Within HSE06-D3//r2SCAN+rVV10, atomic N adsorbed on α-quartz SiO2(0001) with 9.7 geminal silanols per nm² (coverage 0.70 per nm²) (remark: the same calculation in r2SCAN+rVV10 missed its lab check; at best metastable, as a reacted form is lower in r2SCAN+rVV10) is found to have an E<sub>slab</sub>+ads − E<sub>slab</sub> − E<sub>ads</sub>,free of -0.07 eV and an adsorption energy referenced to half a gas-phase N<sub>2</sub> molecule of 4.83 eV.